According to LDA, monoclinic Ti2MoPtSi4 in Pm, No. 6 (at 4 GPa) has a density of states within about 0.2 eV of the Fermi energy of 0.477 states/eV per atom.